We ran r2SCAN+rVV10 on a gain peak (mostly the symmetric Si-H stretch of SiH2 bonded to Cl and Si) in the infrared difference spectrum (after less before, reacting groups only, field normal to the surface, 20 cm-1 line width) of the step SiH2Cl2(g) → SiH2Cl* + Cl* (at the two atoms of one dimer (bare Si and bare Si)) on otherwise hydrogen-saturated 2×1 silicon (001) surface (slab model with a cell area of 2.4 nm²) (remark: the product may have lower forms) and found that its wave number (harmonic) is 2207 cm⁻¹.
When the band of the Si-O stretch of OH bonded to Si (mixed with the motion of the slab's own bonds; the higher in wavenumber of 2 such; 5 modes per cell) on α-quartz SiO2(10-10) with 7.6 vicinal silanols per nm² (slab model with a cell area of 1.3 nm²) is calculated with r2SCAN+rVV10 (remark: such values missed their lab check in r2SCAN+rVV10), the intensity-weighted ⟨ν̃_harm⟩ is 990 cm⁻¹ and the harmonic wavenumber ν̃ of the deuterated analogue (D instead of H) is 987 cm⁻¹.